rock-salt HfN (space group Fm-3m), +2.4% uniaxial strain along [111] / DFT (PBEsol) / electronic DOS in a window of about ±0.2 eV centered on the Fermi energy: 0.303 states/eV per atom / mean magnitude of the group velocity on the Fermi surface: 10.62 10⁵ m/s / strain energy per atom: 6.305 meV atom⁻¹ / σ (uniaxial, tension positive): 7.771 GPa